CdZnPdF6 (P-31c) was studied in DFT (r2SCAN), where its enthalpy of formation equals -2.13 eV/atom.

Within DFT (r2SCAN), Ti3NbGa2N2 (P3m1) is found to have an enthalpy of formation of -1.20 eV/atom.

Within r²SCAN+rVV10, CsRbAuCl (R3m) is found to have an enthalpy of formation of -1.23 eV/atom.

Within DFT (r2SCAN), YPt5 (P6/mmm) is found to have an enthalpy of formation of -0.74 eV/atom.

Within r²SCAN+rVV10, NaHgAlCl4 (P21/m) is found to have an enthalpy of formation of -1.62 eV/atom.

Within r²SCAN+rVV10, C28H20Br2HgN8O2 (P-1) is found to have an enthalpy of formation of -0.07 eV/atom.

Sc4TiRh5 (P4/mmm) was studied in DFT (r2SCAN), where its enthalpy of formation equals -1.01 eV/atom.

Sr3NiAg (C2/m) was studied in DFT (r2SCAN), where its enthalpy of formation equals -0.09 eV/atom.